Computed values

With r²SCAN, we obtain for a (0001)-oriented surface of Zr5Sn3S (P63/mcm, #193) (Zr2S termination above Zr3Sn3) an E_vac − E_F of 2.9 eV.
With r²SCAN, we obtain for a (11-20)-oriented surface of La2Mn3Cu9P7 (P-6, #174) (MnCu termination above Cu) an E_vac − E_F of 4.0 eV.
Calculations on a (2 0 1)-oriented surface of Sc3Se2S2 (C2/m, #12) (Se termination above Sc) with r²SCAN yield an E_vac − E_F of 4.1 eV.
With r²SCAN, we obtain for a (1 0 0)-oriented surface of TaMnP (Pnma, #62) (Ta termination above Ta) an E_vac − E_F of 4.3 eV.
With r²SCAN, we obtain for a (10-11)-oriented surface of K3Mn2O8 (R-3m, #166) (K termination above K and O) an E_vac − E_F of 3.2 eV.
Calculations on a (1 0 0)-oriented surface of C15 YIr2 (a half-occupied layer of Y termination above 2 Ir) with r²SCAN yield an E_vac − E_F of 3.8 eV.
With r²SCAN, we obtain for a (10-11)-oriented surface of WRu7 (P-6m2, #187) (2 Ru termination above WRu) an E_vac − E_F of 4.5 eV.
With r²SCAN, we obtain for a (1 0 1)-oriented surface of Ca2Ir2In (Immm, #71) (In termination above Ca) an E_vac − E_F of 3.8 eV.